Computed values

formula  case  theory  interatomic distance R(Nb-C) for the bond cleaved during the reaction [angstrom]  Nb-C MBO (bond broken on reaction)  interatomic distance R(H-Cl) for the bond cleaved during the reaction [angstrom]  H-Cl MBO (bond broken on reaction)  Nb–Cl distance (bond formed in the reaction) [angstrom]  Mayer bond order of the Nb–Cl bond formed in the reaction
prereaction complex for gas-phase formation of Nb(CH3)2Cl3 and CH4 from Nb(CH3)3Cl2 and HCl by protonolysis  singlet state  ωB97X-D3(BJ)  2.12  1.15  1.29  0.94  4.03  0.05